Simulation summary

* Pt3Y4Si [Pmm2]: DFT (r2SCAN) volume 22.3 Å³ per atom
* Ni6Sc2P5 [I4/mmm]: DFT (r2SCAN) volume 12.6 Å³ per atom
* Rh8YP2 [C2/m]: DFT (r2SCAN) volume 14.8 Å³ per atom
* ThCuFrTe3 [Cmcm]: r²SCAN+rVV10 volume 36.8 Å³ per atom
* Al2ZnFeLa [P4/mmm]: DFT (r2SCAN) volume 19.8 Å³ per atom
* SnSr6O8 [Fm-3m]: DFT (r2SCAN) volume 17.4 Å³ per atom
* VCa2O4 [Pbam]: r²SCAN+U volume 11.9 Å³ per atom
* NbTiSi2P2 [P4mm]: DFT (r2SCAN) volume 14.9 Å³ per atom
* CdNi4Dy [F-43m]: DFT (r2SCAN) volume 14.0 Å³ per atom
* Rh6MnTi5 [P2/m]: DFT (r2SCAN) volume 14.6 Å³ per atom
* Ba4NiAu [C2/c]: DFT (r2SCAN) volume 40.6 Å³ per atom
* BaPuN2 [P63/mmc]: DFT (r2SCAN) volume 17.8 Å³ per atom
* Tl3Bi2MnTe6 [C2/m]: r²SCAN+rVV10 volume 32.4 Å³ per atom
* C14H15BrO4S [P-1]: r²SCAN+rVV10 volume 9.9 Å³ per atom
* Ga12Ir6Ba [R-3m]: DFT (r2SCAN) volume 17.3 Å³ per atom
* ReCe3N6 [Cmc21]: DFT (r2SCAN) volume 15.4 Å³ per atom